With r2SCAN+U, we obtain for YMnCrO6 [#163] a ratio of bulk modulus to shear modulus of 2.63, a longitudinal sound velocity vL of 7.37 km/s, a vt of 3.70 km/s, a mean sound velocity vm of 4.15 km/s, a Debye temperature of 552 K and a minimum lattice thermal conductivity of 1.6 W/m·K. With DFT (r2SCAN), we obtain for Ti3AlO [#63] (remark: metallic, and in good metals electrons carry most of the heat) a ratio of bulk modulus to shear modulus of 1.76, a longitudinal sound velocity vL of 7.75 km/s, a vt of 4.41 km/s, a mean sound velocity vm of 4.90 km/s, a Debye temperature of 609 K and a minimum lattice thermal conductivity of 1.6 W/m·K. Calculations on Ti2CrGe2 [#127] with DFT (r2SCAN) (remark: metallic, and in good metals electrons carry most of the heat) yield a ratio of bulk modulus to shear modulus of 1.35, a longitudinal sound velocity vL of 6.19 km/s, a vt of 3.78 km/s, a mean sound velocity vm of 4.18 km/s, a Debye temperature of 498 K and a minimum lattice thermal conductivity of 1.2 W/m·K. Calculations on La2MgNbO6 [#148] with DFT (r2SCAN) yield a ratio of bulk modulus to shear modulus of 2.22, a longitudinal sound velocity vL of 6.33 km/s, a vt of 3.36 km/s, a mean sound velocity vm of 3.75 km/s, a Debye temperature of 478 K and a minimum lattice thermal conductivity of 1.3 W/m·K. Calculations on TiVGa2 [#123] with DFT (r2SCAN) (remark: metallic, and in good metals electrons carry most of the heat) yield a ratio of bulk modulus to shear modulus of 1.58, a longitudinal sound velocity vL of 5.81 km/s, a vt of 3.41 km/s, a mean sound velocity vm of 3.78 km/s, a Debye temperature of 458 K and a minimum lattice thermal conductivity of 1.2 W/m·K. With DFT (r2SCAN), we obtain for MnCo3Al2 [#123] (remark: metallic, and in good metals electrons carry most of the heat) a ratio of bulk modulus to shear modulus of 1.48, a longitudinal sound velocity vL of 7.13 km/s, a vt of 4.25 km/s, a mean sound velocity vm of 4.70 km/s, a Debye temperature of 620 K and a minimum lattice thermal conductivity of 1.7 W/m·K. With DFT (r2SCAN), we obtain for MgRh4Zn2Sn [#166] (remark: metallic, and in good metals electrons carry most of the heat) a ratio of bulk modulus to shear modulus of 2.11, a longitudinal sound velocity vL of 5.36 km/s, a vt of 2.89 km/s, a mean sound velocity vm of 3.22 km/s, a Debye temperature of 394 K and a minimum lattice thermal conductivity of 1.0 W/m·K. Calculations on VFeRh2 [P4/mmm] with DFT (r2SCAN) (remark: metallic, and in good metals electrons carry most of the heat) yield a ratio of bulk modulus to shear modulus of 2.10, a longitudinal sound velocity vL of 6.00 km/s, a vt of 3.24 km/s, a mean sound velocity vm of 3.62 km/s, a Debye temperature of 454 K and a minimum lattice thermal conductivity of 1.2 W/m·K.